Compound; Symmetry; System; Functional; Remark; Result
EtI adsorbed on W(110), with half a layer of O in threefold hollows (2×1); -; coverage 0.88 per nm², intact; rev-vdW-DF2; not checked against measurements; adsorption energy (negative if bound) -0.83 eV
a parallel bilayer of H-MoTe2 with its upper layer shifted 5/12 of the cell's long diagonal from AbA AbA stacking; -; under a vertical pressure of 2 GPa, sites lettered from the bottom, anions in capitals, AbA BcB is at 1/3; r2SCAN+rVV10; not checked against measurements; "stacking energy (enthalpy) relative to AbA BcB 20.10 meV per unit cell; distance from the top atomic plane of the lower layer to the bottom atomic plane of the upper layer 3.369 Å; electrostatic potential difference (vacuum above minus vacuum below) -53.4 mV"
α-quartz silica; -; Cr on the Si site, charge +1, spin 1/2, about C2 symmetry, nucleus: O with 1 Si at 1.67 Å and 1 Cr at 1.68 Å, 1.68 Å from the atom with the most spin, mean of 2 alike; HSE06 hybrid DFT; -; "principal component of A(¹⁷O) with the smallest absolute value 6.86 MHz; intermediate-magnitude principal value of the ¹⁷O hyperfine tensor 16.5 MHz; ¹⁷O A-tensor eigenvalue of largest magnitude -22.2 MHz; A_iso^core(¹⁷O) 2.33 MHz"
clean copper (111) surface; -; ordered monolayer of the sulfonic acid C4H10O3S (R-SO3H → RSO3* + ½ H2, R = butyl); rev-vdW-DF2; this kind of calculation missed its lab check; SAM packing density with the lowest energy per adsorbate (3.64 vs 4.55 vs 5.21) 4.55 molecules/nm²
gas-phase reaction cyclo[C(CHCH2)CHCHCHCHCH] → cyclo[C(CHCH)CHCHCHCHCH] + H; -; -; a collision-limit estimate on r2SCAN-D4//PBE0-D3(BJ) with Lindemann falloff; not checked against measurements; log10 of the upper limit to the rate constant in s⁻¹ at 300 °C in 100 Pa of N2 -23.4
Al(CH3)3 adsorbed on Mo(110); -; -; rev-vdW-DF2; "this method missed its lab check on binding energies; some starts fell apart, so it may be short-lived"; "G_ads (harmonic), 10 Pa, 200 °C -0.42 eV; G_ads (harmonic), 10 Pa, 300 °C -0.11 eV; G_ads (harmonic), 10 Pa, 400 °C 0.19 eV"
monoclinic zirconia; P2_1/c; O vacancy defect, charge +1, spin 1/2, on the O site with 3 Zr at a mean 2.09 Å, about C1 symmetry, nucleus: Zr with 6 O at 2.05 to 2.17 Å, 4.15 Å from the atom with the most spin; r2SCAN on HSE06 geometries; "hardly checked against measurements for such a metal; the orbital term is left out, and may be large; the isotropic part lacks core polarization; in a test radical the isotropic part was over 25% off the all-electron value"; Zr-91 spin-dipolar hyperfine constant A_dip (A∥ = A_iso + 2A_dip) -8.75 MHz
isolated neutral Si–Br diatomic system; -; lowest electronic state found, head-on collision, by centre-of-mass energy; scalar-relativistic ωB97M-V; not checked against measurements; "classical turning point at 1 eV 1.679 Å; classical turning point at 3 eV 1.615 Å; classical turning point at 10 eV 1.471 Å; classical turning point at 30 eV 1.267 Å; classical turning point at 100 eV 0.980 Å; classical turning point at 300 eV 0.722 Å"
the reaction Ru(EtCp)(dmpd)* + H* → Ru(EtCp)* + Hdmpd* on Ru(0001); -; Hdmpd: 2,4-dimethyl-1,3-pentadiene, dmpd: 2,4-dimethylpentadienyl; rev-vdW-DF2; "this method puts whole depositions too far uphill; an adsorbed state has a lower form, perhaps behind a barrier"; reaction energy relative to isolated adsorbed species, without coadsorbate interactions -2.26 eV
Σ67 (337)[1-10] symmetric tilt grain boundary in diamond-cubic Si; -; -; HSE06 hybrid DFT; "not checked against measurements; a lower structure may exist; may depend on the cell's size"; separation energy 2.58 J/m²
organosilicate glass (SiCOH) with CH2 as a quarter of its bridges (modelled as Si32C16O48H32); -; reaction Si-O + HF → Si-F + H-O of one molecule with one Si-O bond, at one 1.62 Å bond picked for a low transition state, with the attacked Si bonded to 3 O and 1 C, and the leaving O to 2 Si at an angle of 127° to the bond; r2SCAN+rVV10; "this method missed its lab check on reaction energies; the glass is a bond-switching model; the attacked bond doesn't fully break"; "ΔG of reaction at 25 °C, 1 bar per gas 0.59 eV; ΔG of reaction at 400 °C, 1 bar per gas 1.18 eV; ΔG of reaction at 900 °C, 1 bar per gas 1.94 eV"
a Si dangling bond (backed by two Si and one O) near the interface of HfO2/SiO2 on Si(001); -; 0.6 Å into the Si from interface 1, the upper (001) face of Si against SiO2, total charge 0, reaction: Si-H + H2O → Si-OH + H2; HSE06 hybrid DFT; "one path at one site in one model; the products have a lower arrangement; not checked against measurements"; ΔE of the final state (reference: passivated site alone at q = 0 and free H2O) 0.39 eV
interstitial chlorine in amorphous indium gallium zinc oxide (In:Ga:Zn = 5:1:6); -; at a site where it rests at charge -1 as a chloride ion, with Cl bonded to Zn at 2.32 Å, In at 2.52 Å, Zn at 2.60 Å, Zn at 2.79 Å, Fermi level at the conduction band minimum, against ½Cl2; HSE06 (relaxed in HSE06); "a learned potential made the glass; not checked against measurements; one site in one model"; formation energy in charge state -1 -0.61 eV
a-InGaZnO4; -; "Zn atom (neighbours O at 1.97, 2.00 and 2.01 Å; H at 1.72 Å; nearest metal Zn at 2.77 Å; 1.72 Å from the defect) at interstitial H (charge -1; as H on metal; nearest metals Zn at 1.7 Å, Zn at 1.8 Å, Ga at 3.0 Å, Ga at 3.0 Å and Zn at 3.2 Å)"; r2SCAN ΔSCF; "not checked against measurements; a learned potential made the glass; usually not the lowest form at this charge; without the cell's charged background, about 0.2 eV higher per unit of positive charge"; EB(Zn 2p) − ⟨EB(Zn 2p, defect-free film)⟩ -0.01 eV
α-alumina; R-3c; As on the Al site, charge -2, As relaxed off the site; r2SCAN + T-matrix; "not checked against measurements; the defect's scattering is probably a little low; a weak resonance can come from the cell's size"; resonant frequency of phonon–defect scattering 4.1 THz
β-silicon nitride; P6_3/m; As on the N site, 6h N site, charge +2, As relaxed off the site, like an interstitial beside a vacancy; DFT (PBEsol); -; "d(As–Si) for the 3rd closest Si neighboring As or its starting site 2.77 Å; As–Si stretching force constant for the 3rd nearest Si among the neighbors of As and of its initial site 3.9 eV/Å²"
amorphous ZrO2 on an amorphous SiO2 substrate; -; "O atom (bonded to 3 Zr at 2.05 to 2.14 Å; 1.4 Å into the amorphous ZrO2 from the interface) in a stack"; PBEsol ΔSCF on HSE06 geometries; "atoms' shifts narrowly missed their lab check; one small model of the interface"; "ΔBE(O 1s) vs. the amorphous ZrO2 interior mean 0.15 eV; O 1s BE shift due to initial-state effects, relative to the average BE inside the a-ZrO2 layer 0.03 eV; screening contribution to the O 1s binding energy shift relative to the average in the amorphous ZrO2 interior 0.12 eV"
Hf3Cu4Ge2; P-62m; r2SCAN structure; PBEsol + Boltzmann transport with a constant relaxation time; the same calculation in r2SCAN missed its lab check on Hall coefficients for a constant mean free path; "ordinary RH at 295 K (H ∥ a, low-field limit, negative if electron-like) -3.97 ×10⁻¹⁰ m³/C; low-field ordinary Hall coefficient RH at 295 K for B ∥ c 0.807 ×10⁻¹⁰ m³/C; ordinary ⟨RH⟩ (295 K, B → 0, orientation average) -2.38 ×10⁻¹⁰ m³/C"
gaseous BiH; -; name: bismuth monohydride; binary-encounter-Bethe (BEB) theory on Hartree-Fock orbitals with an ωB97M-V threshold; not checked against measurements; "total electron-impact ionization cross section at the peak 6.29 Å²; electron energy at which the ionization cross section peaks 44 eV"
the aqueous cleavage of the Si-Ge bond of Si(GeH3)(OH)2-GeH3 (a cluster model of SiGe) by HF with HCl; -; 3 further explicit waters, etchant at 1 mol/L, its parts already together, associative path; PBE0-D3(BJ)/SMD//B3LYP-D4; "this method missed its lab check; the change with temperature is unreliable; ωB97M-V's barriers for Ge and SiGe are far above those from measured etch rates"; log10 of the Eyring rate constant per bond (s⁻¹) at 80 °C and 1 M preassociated etchant 0.2
gas-phase dissociative ionization e⁻ + GeEt3 → GeEt2⁺ + C2H5 + 2 e⁻; -; -; CCSD(T)//ωB97X-D3(BJ); not checked against measurements; thermochemical reaction threshold ΔE(0 K) 9.66 eV
wurtzite cadmium selenide; -; Si interstitial, in the growth that favours it most, with chemical potentials relative to the elements of 0 eV for Si; r2SCAN+rVV10 with HSE06 band edges; "a lower state may be missing; an unsure finite-size correction; not checked against measurements"; ΔEf(q = +3) with the Fermi energy at the VBM 0.57 eV
the gas-phase protolysis AlH(CH3)2 + HCOOH → Al(HCOO)(CH3)2 + H2; -; -; ωB97M-V//ωB97X-D3(BJ); -; "enthalpy of reaction at 298 K -200.1 kJ/mol; reaction Gibbs free energy (T = 100 °C, p = 1 bar) -175.9 kJ/mol; reaction Gibbs free energy (T = 200 °C, p = 1 bar) -170.1 kJ/mol; reaction Gibbs free energy (T = 300 °C, p = 1 bar) -164.6 kJ/mol; reaction Gibbs free energy (T = 400 °C, p = 1 bar) -159.4 kJ/mol"
gas-phase reaction TeMe(nPr) → TeMe + nPr; -; -; ωB97M(2)//PBE0-D3(BJ); spin-orbit coupling is treated only roughly; bond dissociation enthalpy at 298 K 220.6 kJ/mol
AlN (aluminum nitride); -; Li on the Al site, charge -2, no free-carrier scattering, 1e20 defects/cm³; PBEsol (partly with r2SCAN force constants) + T-matrix and Boltzmann transport; "the same calculation in r2SCAN missed its lab check on dopants that give free carriers; the defect's scattering is probably a little low"; "mean phonon relaxation rate due to defect scattering at 2 THz 0.39 ns⁻¹; mean phonon relaxation rate due to defect scattering at 3 THz 2.0 ns⁻¹; mean phonon relaxation rate due to defect scattering at 4 THz 6.0 ns⁻¹; mean phonon relaxation rate due to defect scattering at 6 THz 35 ns⁻¹; mean phonon relaxation rate due to defect scattering at 8 THz 72 ns⁻¹; mean phonon relaxation rate due to defect scattering at 12 THz 68 ns⁻¹"
cyclo[C(CH3)CH2CH2CH2CH]* on Si-terminated PtSi(011) (lattice axes b < a < c); -; -; r2SCAN+rVV10//rev-vdW-DF2; the same calculation in rev-vdW-DF2 missed its lab check on binding energies; "G_ads (harmonic), 10 Pa, 200 °C -0.67 eV; G_ads (harmonic), 10 Pa, 300 °C -0.38 eV; G_ads (harmonic), 10 Pa, 400 °C -0.10 eV"
formation of Ti(N(CH3)2)2Cl* and AlH3Cl* from Ti(N(CH3)2)2Cl2* and AlH3* on the Al termination of γ-TiAl(110); -; -; RPBE//rev-vdW-DF2; further bonds break past the saddle; energy barrier measured from the isolated adsorbed reactants 0.95 eV
gas-phase dissociative ionization e⁻ + Hmmp → CH3OCHC(CH3)2OH⁺ + H + 2 e⁻; -; parent molecule: 1-methoxy-2-methyl-2-propanol; ωB97M-V//ωB97X-D3(BJ); -; thermochemical reaction threshold ΔE(0 K) 10.33 eV
hafnon (hafnium silicate); -; defect pair of an O vacancy defect and N on the O site, charge 0, spin 1/2, about Cs symmetry, nucleus: Hf with 6 O at 2.05 to 2.26 Å and 1 N at 2.11 Å, 3.05 Å from the atom with the most spin; PBEsol on HSE06 geometries; this charge is never the stable one; Voronoi atomic spin population ρ 0.041 electrons
regular Si-O bond near the interface of SiO2 on the polar faces of GaN; -; 1.3 Å into the amorphous SiO2 from interface 1, the Ga face, (0001), of GaN against SiO2, total charge 0, reaction: Si-O + HF → Si-F + H-O; HSE06 hybrid DFT; "one path at one site in one model; not checked against measurements"; "initial-state energy, EIS, with the lone neutral site and HF in the gas phase as the energy zero -0.53 eV; ETS relative to neutral site + HF(g) 1.40 eV; relative energy of the final state (zero: separated neutral site and HF gas molecule) -0.82 eV"
Ir(111)-(2×2)-O (θ = 1/4, fcc sites); -; "N atom (in C5H4N; bonded to 2 C, and to Ir of the surface) of reacted pyridine (split into C5H4N (on Ir and O) and H (on Ir)), coverage 0.98 per nm²"; RPBE ΔSCF on r2SCAN+rVV10 geometries; "not checked against measurements; other products may be lower"; core-level N 1s binding-energy shift (relative to N bonded to 2 C in gaseous pyridine, after adding the adsorbate-free surface's work function) -0.16 eV
reaction CH3C(CH2)CH2* → tmm* + H* on Al-terminated RuAl(100); -; tmm: trimethylenemethane; harmonic transition-state theory on RPBE//rev-vdW-DF2; -; "log₁₀ of the forward rate constant kf (s⁻¹) at 200 °C 2.4; log₁₀ of the forward rate constant kf (s⁻¹) at 300 °C 4.1; log₁₀ of the forward rate constant kf (s⁻¹) at 400 °C 5.4; log10 of the reverse rate constant in s⁻¹ at 300 °C, per site at unit coverages 3.5"